Formula & System & Functional & Al–O distance to the 4 nearest O neighbors [Å] & Radial force constant k$_{r}$ between Al and each of its 4 nearest O neighbours [eV/Å²] \\
\hline
ZnO (zinc monoxide) & substitutional Al impurity at the Zn site, net charge +1 e & DFT (PBEsol) & 1.80 & 10.9 \\